Calculated properties

cubic yttrium nitride (100)/cubic scandium nitride (100) junction by r2SCAN+rVV10 with HSE06 band edges -> band offset VBM(YN) − VBM(ScN) -0.223 eV, band offset CBM(YN) − CBM(ScN) -0.0812 eV
cubic potassium chloride (110)/orthorhombic K2PtS2 (011) junction, lattice match 2 by r2SCAN+rVV10 with HSE06 band edges -> band offset VBM(KCl) − VBM(K2PtS2) -3.14 eV, band offset CBM(KCl) − CBM(K2PtS2) 1.05 eV